DFT results

We ran r2SCAN+rVV10 on H2O2 on α-cristobalite SiO2(101) with 2.4 trimethylsiloxy and 2.4 OH groups per nm² (coverage 0.61 per nm², intact) (remark: not checked against measurements; one of several forms of this termination; at best metastable, as a reacted form is lower in r2SCAN+rVV10) and found that its adsorption energy E_ads (negative = exothermic) is -0.83 eV.
We ran HSE06 on r2SCAN geometries on an O atom (bonded to 2 Ga and 1 Zn; 3.34 Å from the defect) at interstitial H (charge -1; as a hydroxyl; nearest metals Ga at 2.4 Å, Zn at 2.7 Å, In at 2.7 Å, In at 2.9 Å and Ga at 2.9 Å) in low-density non-crystalline InGaZnO4 (mass density 4.75 g/cm³) (remark: such values missed their lab check; a learned potential made the glass; it may ionize in a larger cell; metals trap two of the electrons, and in HSE06 such forms are almost never as stable as charge +1) and found that its ¹⁷O quadrupolar coupling constant C_Q is 5.11 MHz.
When an O vacancy holding one H in amorphous In-Ga-Zn oxide (In:Ga:Zn = 3:1:1) (charge +1, with H bonded to In at 2.02 Å, In at 2.04 Å, In at 2.33 Å, and 2.53 Å from the nearest O) is calculated with r²SCAN (remark: a learned potential made the glass; this method's wavenumbers just missed their lab check), the wavenumber of the stiffest harmonic H mode is 1088 cm-1 and the Bader charge of H is -0.49 e.
We ran optB88-vdW//rev-vdW-DF2 on CH2N* dissociation to HCN* + H* on the HfN(100) surface exposing both Hf and N (remark: not checked against measurements; the program warned about an electronic state) and found that its ΔE_rxn (species adsorbed separately) is -0.23 eV.
When the gas-phase reaction Sn(NEt2)4 + H2S → Sn(NEt2)3(SH) + HNEt2 is calculated with PBE0-D3(BJ) (remark: not checked against measurements; the reactants first form a complex; the barrier from the reactants' complex may be much higher), the one-step activation enthalpy at 298 K relative to the separated reactants is -16.6 kJ mol⁻¹ and the activation entropy at 298 K and 1 bar for a single step, relative to separated reactants is -160 J/(mol K).
We ran harmonic transition-state theory on rev-vdW-DF2 on Al(CH3)2(a) + WCl5(a) → Al(CH3)2Cl(a) + WCl4(a) on a W(110) surface (remark: this method missed its lab check on barriers; close to its periodic image, so may depend on the cell's size; only an estimate, as no saddle converged; further bonds break past the saddle) and found that its common logarithm of the rate constant of the forward reaction in s⁻¹ per site, at 200 °C and unit coverages is 10.7, its common logarithm of the rate constant of the forward reaction in s⁻¹ per site, at 300 °C and unit coverages is 11.0, its common logarithm of the rate constant of the forward reaction in s⁻¹ per site, at 400 °C and unit coverages is 11.1 and its log10 of the reverse rate coefficient in s⁻¹ per surface site at 300 °C, for unit coverages of the reacting species is 6.7.
When Ruddlesden-Popper Sr4Ti3O10 with 1 Ti replaced by Sn per 2 formula units (stress-free, space group C2/m) is calculated with PBEsol (remark: not checked against measurements), the wavenumber of the lowest-lying optic mode at the Brillouin-zone centre (34-atom cell, no LO–TO splitting) is 26 cm-1 and the highest zone-centre optical phonon frequency in the 34-atom cell without LO-TO splitting is 800 cm-1.
When In-site Si complexed with an O interstitial (Si_In–O_i) in bixbyite indium(III) oxide (charge +2, spin 1/2, on the In site with 6 O at a mean 2.19 Å, about C1 symmetry, nucleus: In with 6 O at 2.07 to 2.49 Å, 3.09 Å from the atom with the most spin) is calculated with r2SCAN on HSE06 geometries, the local spin population from Voronoi analysis is 0.002 electrons.
When wurtzite-type GaN with scandium substituted on 8.33% of the cation sites ((0001) film at -2% biaxial strain, one quasi-random Ga44Sc4N48 cell, uniform polarization reversal through the layered hexagonal structure) is calculated with LDA (remark: not checked against measurements), the energy barrier to polarisation reversal, ΔEb is 623.2 meV per formula unit and the energy difference between the reversed and initial states at fixed dopant positions is -0.1 meV per formula unit.
When Zr-substituted HfO2 (monoclinic, P21/c) with a Zr cation fraction of 75% (stress-free, one quasi-random Zr24Hf8O64 cell) is calculated with PBEsol (remark: not checked against measurements), the total energy relative to the ferroelectric orthorhombic phase (Pca21) is -54.5 meV per formula unit.
We ran optB86b-vdW on r2SCAN geometries on W-site Al (Al_W) in tungsten semicarbide (P-31m, no. 162) (rich limits set by the pure elements or spontaneous vacancies, ignoring other compounds) (remark: not checked against measurements) and found that its solution energy of Al under W-rich conditions, relative to bulk Al is 0.20 eV and its solution energy of Al under C-rich conditions, relative to bulk Al is 0.12 eV.
We ran rev-vdW-DF2 on adsorbed CHCHCCCHCH on the Si-terminated (011) facet of IrSi (axes chosen so that b < a < c) (remark: this method missed its lab check) and found that its ΔE_form (ref. CH4(g) and H2(g)) is 6.83 eV.
When one Cu atom on free-standing monolayer 1H-NbS2 with one S vacancy in the upper face (where it lands from above) is calculated with rev-vdW-DF2, the Bader charge of Cu is -0.09 e, the Cu magnetic moment (Hirshfeld) is 0.00 μ_B, the total magnetization is 0 μ_B and the shortest Cu–Nb interatomic distance is 2.69 Å.
We ran LDA on a 5-layer stack of WS2 in AbA CaC BcB CbC BaB stacking (sites lettered from the bottom, anions in capitals) (remark: not checked against measurements) and found that its in-plane lattice parameter a constrained to the monolayer value is 3.131 Å, its change in electrostatic potential from the bottom vacuum to the top vacuum is 78.6 mV and its out-of-plane 2D polarization (positive upward) is 0.696 pC/m.
When the aqueous reaction H2O2 + GeH2(GeH3)2 → H2O + GeH2(GeH3)(OGeH3) (undissociated molecules at 1 mol/L in pure water, no explicit solvent) is calculated with LC-ωPBE-D3(BJ)/SMD//B3LYP-D4 (remark: checked against only a few measurements), the ΔG at 25 °C is -339.6 kJ mol⁻¹.
We ran HSE06 on In-site Sb (Sb_In) in zinc-blende indium(III) phosphide (F-43m, no. 216) and found that its highest stable defect charge state is 2 e and its lowest stable net charge is 0.00 e.
When a substrate-free ultrathin HfO2 film (polar orthorhombic Pmn21 parent phase, (011) orientation, 4 cation layers) (indexed on a 3.4 × 5.1 × 3.8 Å cell, bare, faces named by its polarization as cut) is calculated with r2SCAN+rVV10 (remark: not checked against measurements; the film left that phase as it relaxed, and what it became depends on the search; the k-mesh can miss a band edge), the ionization potential of the positively poled surface is 6.79 eV, the ionization energy of the negative polar surface is 6.79 eV, the χ (P⁺ surface) is 2.44 eV, the EA of the negatively polarized surface is 2.45 eV and the computed band-gap energy (counting any surface states) is 4.35 eV.
We ran optB88-vdW//rev-vdW-DF2 on Sc(Me-amd) adsorbed on Al/Sc-terminated Al3Sc(111) (Me-amd: N,N'-dimethylacetamidinate) (remark: the same calculation in rev-vdW-DF2 missed its lab check) and found that its ΔE_form (ref. Sc(s), CH4(g), NH3(g), H2(g)) is 1.99 eV.
When a C atom (in C4H12N2Zr; bonded to 3 H and N; one of 4 alike) of the adsorbed product of the step O-H* + O-Zr(NMe2)3* → (O)2Zr(NMe2)2* + HNMe2 (earlier: Zr(NMe2)4 binds at O-H and loses NMe2 as HNMe2) on hydroxylated α-Al2O3(0001) termination with 15.3 μ-OH/nm² (coverage 0.73 per nm²) is calculated with r2SCAN+rVV10 (remark: the product may have lower forms), the shortest C-H bond distance is 1.10 Å, the maximum bond distance r_max(C–H) is 1.11 Å, the C-N bond distance is 1.44 Å and the z coordinate relative to the highest non-hydrogen atom of the slab without adsorbate is 3.1 Å.
When the gas-phase dissociation FeF2(CO)2 → FeF(CO)2 + F is calculated with PBE0-D3(BJ)//ωB97X-D3(BJ) (remark: not checked against measurements; a ground state's spin is unsure), the bond strength (BDE, 0 K) is 4.34 eV.
When Sc-site C (C_Sc) in ordered Sc0.125Al0.875N (Cm, no. 8) (an ordered alloy) is calculated with r²SCAN, the QTAIM charge of the C atom with the defect in the +1 charge state is 1.00 e, the QTAIM charge of the C atom with the defect in the 0 charge state is 0.85 e and the QTAIM charge of the C atom with the defect in the -1 charge state is 0.17 e.
We ran binary-encounter-Bethe (BEB) theory on Hartree-Fock orbitals with an ωB97M-V threshold on gaseous Sn(acac)2 (name: bis(acetylacetonato)tin) (remark: not checked against measurements) and found that its total electron-impact ionization cross section at the peak is 30.7 Å² and its electron energy at which the ionization cross section peaks is 80 eV.
When Br loss from SiBr2* to give SiBr* and Br* on the Si-terminated (10-11) facet of hexagonal-phase MoSi2 is calculated with harmonic transition-state theory on RPBE//rev-vdW-DF2 (remark: the surface itself rearranges), the log10 of the reverse rate coefficient in s⁻¹ per surface site at 300 °C, for unit coverages of the reacting species is 6.5.
When the N–Ta pair (neutral atoms, isolated) (lowest electronic state found, classical scattering by the repulsive part of the potential, Ta striking N at rest, by laboratory energy) is calculated with scalar-relativistic r2SCAN (remark: not checked against measurements), the nuclear stopping cross-section εn at an incident energy of 1392 eV is 487 eV Å², the nuclear stopping cross-section εn at an incident energy of 4176 eV is 916 eV Å², the nuclear stopping cross-section εn at an incident energy of 13918 eV is 1570 eV Å² and the nuclear stopping cross-section εn at an incident energy of 41755 eV is 2260 eV Å².
We ran r²SCAN on F on O's site in amorphous In-Ga-Zn oxide (In:Ga:Zn = 2:1:3) (charge +1, as a fluoride ion, with F bonded to In at 2.17 Å, Zn at 2.38 Å, In at 2.42 Å) (remark: a learned potential made the glass) and found that its highest local vibrational mode frequency of the defect (harmonic, frozen host) is 352 cm-1 and its AIM charge q(F) of that atom is -0.82 e.
When substitutional H at the O site in an amorphous SiO2 stack between Ru(0001) electrodes with 1.1 extra O/nm² (1.3 Å from the electrode's outer plane at interface 1, at a site bonded to 1 Ru + 1 Si, 10.5×10¹³ per cm²) is calculated with LAK (remark: one site in one model; the defect moves or rebonds away from this site), the number of electrons transferred from the defect to the electrode (Bader) is 0.25 and the Bader charge on H is -0.33 e.
We ran r2SCAN ΔSCF on r2SCAN+rVV10 geometries on a Cl atom (bonded to 3 Rh of the surface; one of 2 alike) of the adsorbed product of the step MoO2Cl* → MoO2* + Cl* (earlier: MoO2Cl2 dissociates at its bond to Cl) on pristine Rh(111) (coverage 1.01 per nm²) (remark: its lab check passed, but had no case like this; the product may have lower forms) and found that its Cl 2p3/2 XPS peak position on a Fermi-referenced binding-energy scale calibrated with one measured line is 198.53 eV.
We ran PBEsol on the step along [1-10] on the (110) surface of nickel monoaluminide (Pm-3m, no. 221) (unreconstructed, one layer high, from the vicinal (4 4 -1) surface with terraces 11.4 Å wide, lowest-energy edge termination in PBEsol at midway chemical potentials, whose least coordinated atom is Al with 7 neighbours, with 0.5 more Al atoms per period than the crystal and its terraces would have, for the Al atom with 7 neighbours within 2.98 Å) and found that its outward displacement from the bulk position normal to the vicinal surface is -0.12 Å and its average bond length change relative to bulk is -1.5 %.
We ran HSE06 on H at an interstitial site complexed with O at an interstitial site (H_i–O_i) in β-silicon nitride (net spin 0 μB at charge +1 and 1 μB at charge 0) (remark: one charge is never the lowest (negative U); the carrier changes its orbital on the way; from an extrapolated curve; such barriers missed their lab check, and real ones can be far lower) and found that its classical activation energy for electron capture at charge +1, from the CC diagram is 0.02 eV, its Marcus electron-capture barrier, q = +1 is 0.13 eV and its activation barrier for capture of a hole at charge 0, Marcus model is 0.30 eV.
When the reaction Si-CH3 + NH3 → Si-NH2 + CH4 of one molecule with one Si-CH3 bond in low-k organosilicate glass (SiCOH) with a 1:3 CH3:Si ratio (Si30C10O55H30 supercell) (at one 1.83 Å bond picked for a low product, with the attacked Si bonded to 3 O and 1 C, and the leaving C to 3 H and 1 Si at angles of 109°, 112° and 113° to the bond) is calculated with transition-state theory on r2SCAN+rVV10 (remark: not checked against measurements; the glass is a bond-switching model; may be several orders of magnitude too high; no tunnelling or back reaction), the log10 of the rate constant in s⁻¹ from the pre-reaction complex at 25 °C is -17.9 and the decadic logarithm of the rate in s⁻¹, normalised per bond, with the dissolved molecules in equilibrium with 1 bar of gas at 25 °C is -27.3.
When H elimination from cyclo[CH2CH2CHCHCH]* to give CpH* and H* on the Al/Co-terminated (110) facet of CoAl is calculated with rev-vdW-DF2, the length of the breaking C-H bond in the transition state is 1.47 Å, the absolute value of the transition-state imaginary frequency, frozen slab is 736 cm-1, the net Bader charge of the adsorbate at the transition state is -0.88 e and the zero-point energy correction to the forward activation energy is -0.12 eV.
When Al–CH3 bond cleavage in adsorbed Al(CH3) to give adsorbed fragments on Mo(111) is calculated with harmonic transition-state theory on optB88-vdW//rev-vdW-DF2 (remark: the same calculation in rev-vdW-DF2 missed its lab check on barriers), the log10 of the forward rate constant in s⁻¹ at 200 °C is 11.2, the log10 of the forward rate constant in s⁻¹ at 300 °C is 11.6, the log10 of the forward rate constant in s⁻¹ at 400 °C is 11.9 and the log10 of the reverse rate coefficient in s⁻¹ per surface site at 300 °C, for unit coverages of the reacting species is 10.1.